1. BiGaO3 in Cm: DD-r2SCANH with spin-orbit coupling Eg^dir − Eg (DD-r2SCANH) 0.74 eV
2. Zn2TiO4 in P4322: DD-r2SCANH with spin-orbit coupling Eg^dir − Eg (DD-r2SCANH) 0.00 eV
3. TlCuPSe3 in P2_1/c, monoclinic: DD-r2SCANH with spin-orbit coupling Eg^dir − Eg (DD-r2SCANH) 0.00 eV
4. Y(OH)F2·H2O in C2/m, monoclinic: DD-r2SCANH with spin-orbit coupling Eg^dir − Eg (DD-r2SCANH) 0.00 eV
5. NaRaSF in P4/nmm, tetragonal: DD-r2SCANH with spin-orbit coupling Eg^dir − Eg (DD-r2SCANH) 0.00 eV
6. BaCd(CO3)2 in R-3c, rhombohedral: DD-r2SCANH with spin-orbit coupling Eg^dir − Eg (DD-r2SCANH) 0.18 eV
7. eulytine (Bi4Si3O12): DD-r2SCANH with spin-orbit coupling Eg^dir − Eg (DD-r2SCANH) 0.07 eV
8. TlLaSe2 in R-3m, rhombohedral: DD-r2SCANH with spin-orbit coupling Eg^dir − Eg (DD-r2SCANH) 0.50 eV
9. Cs2CaCl4 in Pbam, orthorhombic: DD-r2SCANH with spin-orbit coupling Eg^dir − Eg (DD-r2SCANH) 0.00 eV
10. PdPS in Pbcn, orthorhombic: DD-r2SCANH with spin-orbit coupling Eg^dir − Eg (DD-r2SCANH) 0.17 eV
11. LiLuMo2O8 in I-4, tetragonal: DD-r2SCANH with spin-orbit coupling Eg^dir − Eg (DD-r2SCANH) 0.00 eV
12. LaBiO2Te in I4mm, tetragonal: DD-r2SCANH with spin-orbit coupling Eg^dir − Eg (DD-r2SCANH) 0.16 eV
13. Zn2P2Se6 in R-3, rhombohedral: DD-r2SCANH with spin-orbit coupling Eg^dir − Eg (DD-r2SCANH) 0.18 eV
14. cubic KSbF6: DD-r2SCANH with spin-orbit coupling Eg^dir − Eg (DD-r2SCANH) 0.06 eV
15. Na2LiBe2F7 in P-42_1m, tetragonal: DD-r2SCANH Eg^dir − Eg (DD-r2SCANH) 0.27 eV
16. Pb3Mg3HfO6(SO4)2 in P321, trigonal: DD-r2SCANH with spin-orbit coupling Eg^dir − Eg (DD-r2SCANH) 0.08 eV
17. LiLuS2 in P-3m1, trigonal: DD-r2SCANH with spin-orbit coupling Eg^dir − Eg (DD-r2SCANH) 0.85 eV
18. SrGeF4 in Cmcm, orthorhombic: DD-r2SCANH with spin-orbit coupling Eg^dir − Eg (DD-r2SCANH) 0.92 eV
19. Ge2HS4Cl in P1: DD-r2SCANH with spin-orbit coupling Eg^dir − Eg (DD-r2SCANH) 0.03 eV
20. Na3AlAs2 in Ibam: DD-r2SCANH with spin-orbit coupling Eg^dir − Eg (DD-r2SCANH) 0.09 eV
21. Cs2PtS2 in Immm, orthorhombic: DD-r2SCANH with spin-orbit coupling Eg^dir − Eg (DD-r2SCANH) 0.37 eV
22. Ra2BaTeO6 in Fm-3m, cubic: DD-r2SCANH with spin-orbit coupling Eg^dir − Eg (DD-r2SCANH) 0.00 eV
23. G-La2Si2O7: DD-r2SCANH with spin-orbit coupling Eg^dir − Eg (DD-r2SCANH) 0.00 eV
24. Al2O3 in Pna2_1, orthorhombic: DD-r2SCANH Eg^dir − Eg (DD-r2SCANH) 0.00 eV